[PBEsol] monoclinic TiMoSi4 in C2/m: ΔH_f = -0.6 eV atom⁻¹
[HSE06] Ag3Tl2BiO6 in C2/m, -0.8% biaxial strain in the (100) plane: wavenumber of the lowest-lying optical phonon at the Brillouin zone centre (negative if imaginary) = 21.58 cm⁻¹
[HSE06] orthorhombic sodium metaborate (NaBO2) in Cmc2_1 (remark: without LO-TO splitting): top zone-centre optical mode = 1484 cm⁻¹
[r²SCAN] cubic La4O in Pm-3m: DOS within ~0.2 eV of E_F = 1.079 states/eV per atom
[r²SCAN] tetragonal PtNi2Ge3 in P4/mmm (remark: without LO-TO splitting): top zone-centre optical mode = 190 cm⁻¹
[SevenNet-0 (machine-learned potential)] monoclinic WNbGe2Si2 in Cm: wavenumber of the lowest-lying optical phonon at the Brillouin zone centre (negative if imaginary) = 85.85 cm⁻¹
[vdW-DF-cx] cubic Nb3WO8 in Pm-3m: DOS within ~0.4 eV of E_F = 1.066 states/eV per atom
[revPBE0] trigonal TlMgRhI6 in P312: calculated minimum direct energy gap = 3.043 eV, Hill shear modulus = 5.99 GPa, Young's modulus (Voigt–Reuss–Hill average) = 15.45 GPa, elastic constant C11 = 30.25 GPa, elastic constant C12 = 12.15 GPa, elastic constant C13 = 6.67 GPa
[MACE-MPA-0 (machine-learned potential)] Mn8B3C in P422: cell volume per atom = 9 Å³ per atom
[HISS+SOC] trigonal Cu2ThSb2 in P-3m1: cell volume per atom = 24 Å³ per atom
[HSEsol] rhombohedral MgCdZnTe3 in R3m: Debye temperature from elastic constants = 187.8 K
[PBEsol] orthorhombic Sc3Ru2Pt in Cmmm: DOS within ~0.2 eV of E_F = 0.431 states/eV per atom, Hill shear modulus = 70.74 GPa, Young's modulus (Voigt–Reuss–Hill average) = 184.9 GPa, direction-averaged ω_p = 5.474 eV, direction-averaged ρλ = 11.59 10⁻¹⁶ Ω m², ν_VRH = 0.307
[AM05] hexagonal Ta2WVP4 in P-6m2 (remark: doubtful: it includes the strain energy of another functional's geometry): ΔH_f = -0.8 eV atom⁻¹
[r²SCAN] orthorhombic ScAgGa in Imm2: cell volume per atom = 18 Å³ per atom
[r2SCAN+D3(BJ)] YSF in Pnma, -1% biaxial strain in the (001) plane: ε_s = 11
[mBEEF] tetragonal MgPt2Al in P4/mmm: ΔH_f = -1.1 eV atom⁻¹
[HSE06] orthorhombic CsZnAs in Cmcm: ρ = 4.835 g/cm³, average distance from each atom to its closest neighbor = 2.932 Å, average nearest-neighbor distance around As (CN = 3) = 2.472 Å
[optB88-vdW] Ta3AlC2 in P63/mmc: DOS within ~0.4 eV of E_F = 0.196 states/eV per atom
[r²SCAN] monoclinic GaAlSb2 in P2_1/m (remark: without LO-TO splitting): top zone-centre optical mode = 329 cm⁻¹
[PBEsol] trigonal InB2N3 in P3m1: compression modulus = 231 GPa
[PBEsol] RbInF2Cl2 in P4/mmm, on the lattice of CsInF2Cl2: median optical transition energy E_med = 9.658 eV
[PBEsol] tetragonal Cs2MgI4 in I4/mmm: ε_s = 9
[r²SCAN] hexagonal dinickel germanide (Ni2Ge) in P-62m: ΔH_f = -0.3 eV atom⁻¹ [experiment: Ni2Ge (Pnma): formation enthalpy -26.3 kcal/mol (298 K)]
[MACE-MPA-0 (machine-learned potential)] tetragonal YSc2InN4 in P4/mmm, +2% equibiaxial strain in (001): cell volume per atom = 13 Å³ per atom
[r²SCAN] cubic Lu3Zr in Pm-3m: ρ = 9.472 g/cm³, average distance from each atom to its closest neighbor = 3.368 Å, lattice parameter a = 4.762 Å, mean bond length between the Lu site and its 12 nearest neighbours = 3.368 Å
[r²SCAN] orthorhombic MgSn2S2Se in Immm, in the unit cell of MgPb2S2Se: wavenumber of the lowest-lying optical phonon at the Brillouin zone centre (negative if imaginary) = -124.6 cm⁻¹
[PBEsol+SOC] trigonal NaFeO6I in P312: largest local spin magnetic moment μ_spin = 1.683 μ_B, largest magnitude of the atomic orbital moment μ_L = 0.026 μ_B
[r²SCAN] tetragonal Ba3In2Zn in P4/mmm: cell volume per atom = 37 Å³ per atom
[PBEsol+DMFT] HfNbSe2Te2 in P-3m1: largest paramagnetic-state d-shell local moment at long times = 0.268 μ_B, max. instantaneous d moment = 1.776 μ_B, quasiparticle mass enhancement = 1.164
[optB88-vdW] Cu3TaSe2STe in Cm: cell volume per atom = 24 Å³ per atom
[PET-OMat-S (machine-learned potential)] monoclinic Nb4Ta3TiSi4 in C2/m: Hill shear modulus = 84.44 GPa, Young's modulus (Voigt–Reuss–Hill average) = 218.4 GPa, maximum zone-centre phonon frequency ω_max of the modelled cell = 390.1 cm⁻¹, ν_VRH = 0.293, longitudinal wave velocity of the polycrystalline aggregate = 5.682 km s⁻¹, transverse sound velocity v_t of the polycrystalline aggregate = 3.073 km s⁻¹
[r²SCAN] K2InGaS4 in I-4: wavenumber of the lowest-lying optical phonon at the Brillouin zone centre (negative if imaginary) = 59.17 cm⁻¹